DFT results

Within r2SCAN, an O atom (bonded to 2 In and 1 Ga; 2.90 Å from the defect) at an O vacancy holding one H (charge -1; as H on metal; the missing O was bonded to 3 In and 1 Ga; nearest metals Ga at 1.7 Å, In at 2.0 Å, In at 2.4 Å, In at 2.7 Å and In at 2.9 Å) in amorphous In-Ga oxide (In:Ga = 1:1) (remark: not checked against measurements; a learned potential made the glass; the structure isn't a minimum in HSE06; it may ionize in a larger cell; metals trap two of the electrons, and in HSE06 such forms are almost never as stable as charge +1; without the cell's charged background, about 0.2 eV higher per unit of positive charge; with the core hole its sign may differ) is found to have an initial-state O 1s core-level shift (CLS) from the mean O binding energy in the defect-free film of 0.02 eV and a defect-induced initial-state shift in the O 1s binding energy of the same atom of -0.20 eV. Within HSE06-D3(BJ)//r²SCAN+rVV10, the reaction Fe(CH3CN)2* + 2 Cl* → Fe vacancy + FeCl2(CH3CN)2(g) at a top Fe atom (originally bonded to 5 Cl) on FeCl2(10-14) facet (in-plane supercell area: 1.50 nm2) (remark: not checked against measurements; includes a rearrangement of the surface; the vacancy's form may be peculiar to r2SCAN+rVV10) is found to have an energy to desorb the etch product of 2.98 eV. interstitial W inside the layer in free-standing monolayer 2H-MoS2 was studied in HSE06 (remark: the same atoms are lower as another defect; not checked against measurements), where its binding energy of the free neutral atom to the sheet (positive if bound) equals 2.66 eV. Within HSE06 on r²SCAN+rVV10 geometries, lanthanum-doped Hf0.5Zr0.5O2 in the polar Pca2_1 phase, La on 12.5% of cation sites with compensating V_O on 3.12% of O sites ((001)-oriented film at 0% biaxial strain, single Hf14Zr14La4O62 special quasirandom structure, lowest unconstrained polarization-switching path found for 32 formula units) (remark: the saddle is unconfirmed) is found to have a computed bandgap (at the transition state) of 5.12 eV. Within r²SCAN+rVV10, the etch step (*Ge)2(*GeH)Ge(OH) + H2O(g) + NH3(g) → (*Ge)2Ge(OH)2 + *GeH2 + NH3(g) (H2O breaking the Ge-Ge dimer bond, with NH3 as the proton's relay) on H/Ge(100)-(2×1) with H-Ge-Ge-H dimers (lateral cell size: 1.28 nm²) (remark: its k-points omit Γ, so the gap may be too wide) is found to have a computed electronic band gap of the thin slab prior to the step, with surface states included of 1.39 eV. Within r2SCAN, near-interfacial V_O defect containing 2 added H atoms, a-Al2O3 on a-SiO2 (at a depth of 0.5 Å in amorphous SiO2 from interface 1) (remark: one site in one model; this method missed its lab check) is found to have a d(Si-H), q = +2 of 1.465 Å, a harmonic Si-H bond-stretching frequency, q = +2 of 2319 cm-1, a fundamental Si-H stretch frequency (anharmonic), charge state +2 of 2260 cm-1, a harmonic Si-D stretching-mode wavenumber in the +2 charge state of 1669 cm-1 and an anharmonic Si-deuterium stretching vibrational frequency in the +2 charge state of 1638 cm-1. An O atom (bonded to 2 Si at 1.61 to 1.62 Å with an angle of 138°; 3.1 Å from the defect's centre; 2.3 Å into the amorphous SiO2 from the interface) at an O vacancy with added F (charge +1; 0.5 Å into the amorphous SiO2 from the interface) in a stack of a-SiO2-coated a-InGaZnO4 (model structure 2) was studied in HSE06 (remark: one small model of the interface; includes a wider rearrangement of the stack), where its ground-state intrinsic atomic orbital charge q_IAO of O equals -0.92 e. Interstitial Pt in zinc-blende GaAs [F-43m] (net spin 1 μB at charge +1 and 0 μB at charge 0) was studied in HISS (remark: such values missed their lab check), where its emission FWHM at 0 K for electron capture in charge state +1 equals 0.14 eV and its PL FWHM (0 K, hole capture, initial charge 0) equals 0.09 eV. the elementary step C2H4* → 2CH2* on the Rh(100) surface was studied in RPBE//rev-vdW-DF2 (remark: not checked against measurements), where its reaction energy with each species adsorbed separately equals 0.47 eV. a shorted capacitor of wurtzite Ga0.67Sc0.33N (0001) between W-ended WN(0001) electrodes (8 cation planes thick, ordered alloy with zigzag chains of the rarer cation, NiAs-type WN strained to fit the film, single domain) was studied in r²SCAN+rVV10 (remark: not checked against measurements), where its second in-plane principal strain ε2 of the electrode lattice-matched to the film (tension positive) equals 1.3 % and its higher principal epitaxial strain of the electrode on the film (tensile positive) equals 1.3 %. Within r²SCAN+rVV10, a (110) BaTiO3/BaSnO3 perovskite SL (periodic 1/1 stack of cation planes, vanishing stress tensor, sp. gr. P4mm) (remark: not checked against measurements) is found to have a Δr_max(O) from the ideal site of 0.07 Å. Within HSE06, the point defect Hg_Mg in B1 MgO (charge -1, spin 1/2, about Oh symmetry, nucleus: Mg with 6 O at 2.10 to 2.13 Å, 2.97 Å from the atom with the most spin, mean of 12 alike) (remark: the isotropic part lacks core polarization) is found to have an isotropic part of the ²⁵Mg hyperfine tensor of -1.33 MHz and a ²⁵Mg axial hyperfine parameter b (A∥ = a + 2b) of -0.11 MHz. Within r²SCAN+rVV10//rev-vdW-DF2, CHNH(ads) → CH(ads) + NH(ads) on ScSi(010) (Sc/Si termination, cell axes c < a < b) (remark: not checked against measurements) is found to have a reaction energy with each species adsorbed separately of -0.20 eV. Within DD-r²SCAN, the Mg_Zr–Ta_Zr complex in monoclinic ZrO2 (minimum-energy configuration at every charge state) (remark: its two charges lie on unlike sites or axes; not checked against measurements) is found to have a (-2/-1) CTL above the VBM of 5.39 eV, a ∂(ε(-1/-2) − E_VBM)/∂P of 19 meV/GPa and a pressure derivative of the (-1/-2) level depth below the conduction-band minimum of -17 meV/GPa. Within B3LYP-D4/C-PCM with no outer waters, [Hf(C4H5NO4)(OH)2(H2O)3] dissolved in water (dodecahedral, singlet, ligand bound by 1 amine N and 2 carboxyl O; ligand, in any protonation state: iminodiacetate) is found to have a length of the O–H bond to the most positive H atom of 0.971 Å, a zero-point vibrational energy (ZPVE) of 529.8 kJ mol⁻¹ and a CN_Hf of 8. Within r2SCAN, an O atom (bonded to 2 In and 1 Zn; 3.74 Å from the defect) at interstitial H (charge -1; as H on metal; nearest metals Zn at 1.7 Å, In at 2.1 Å, In at 2.2 Å, In at 3.0 Å and In at 3.0 Å) in amorphous ternary oxide containing indium and zinc in a mole ratio of 2 to 1 (remark: not checked against measurements; a learned potential made the glass; usually not the lowest form at this charge; without the cell's charged background, about 0.2 eV higher per unit of positive charge; with the core hole its sign may differ) is found to have an initial-state O 1s core-level shift (CLS) from the mean O binding energy in the defect-free film of -0.48 eV and a defect-induced initial-state shift in the O 1s binding energy of the same atom of -0.04 eV.